Task: estimate the transition-state theory on HSE06-D3(BJ)//r²SCAN+rVV10 result for the reaction O-H* + SiH2Me2 → O-SiHMe2* + H2 (first ligand exchange) on non-crystalline SiO2 bearing 4.1 surface OH groups per nm² (1.45 nm² cell) (remark: r2SCAN+rVV10 missed its lab check on barriers; one patch of a glass that a learned potential made).
Answer: log10 of the gas-surface reaction rate per available site (s⁻¹) at a reactant partial pressure of 1 Torr and 100 °C -10.6, log10 of the gas-surface reaction rate per available site (s⁻¹) at a reactant partial pressure of 1 Torr and 200 °C -8.0, log10 of the gas-surface reaction rate per available site (s⁻¹) at a reactant partial pressure of 1 Torr and 300 °C -6.4, log10 of the gas-surface reaction rate per available site (s⁻¹) at a reactant partial pressure of 1 Torr and 400 °C -5.2, log10 of the first-order rate constant in s⁻¹ for barrier crossing from the adsorbed state at 100 °C -8.7 and log10 of the first-order rate constant in s⁻¹ for barrier crossing from the adsorbed state at 200 °C -4.3